DFT results

| crystal | space group | case | theory | remark | result |
|---|---|---|---|---|---|
| monoclinic CuAgAl2S2Te2 | C2 | P1 order with 50% unlike pairs | DFT-PBEsol | - | effective mass of electrons 0.17 m_0 |
| tetragonal ZrPtS4 | I41md | - | DFT-r2SCAN | - | atomic volume 21 Å^3/atom |
| WN | I41md | - | r2SCAN+SOC | - | mean density of states in a window of roughly ±0.2 eV centred on EF 0.369 states/eV per atom; Fermi-surface average of vF 5.748 10⁵ m/s |
| AuGe4P2 | C2/m | - | SG4 | - | atomic volume 19 Å^3/atom |
| trigonal Sn2Mg2SSe3 | P3m1 | on the lattice of Pb2Mg2SSe3 | SCAN0 | - | calculated direct band gap 2.642 eV |
| rhombohedral CrFe5Ni | R3m | - | MACE-MPA-0 (machine-learned potential) | without LO-TO splitting | highest optical phonon frequency at Γ 213 cm⁻¹ |
| MgMoF6 | P63/mmc | - | DFT-PBEsol | - | formation energy from the elements -2.3 eV per atom |
| cubic K2CaPbI6 | Fm-3m | - | DFT-r2SCAN | - | calculated bandgap energy 3.4 eV |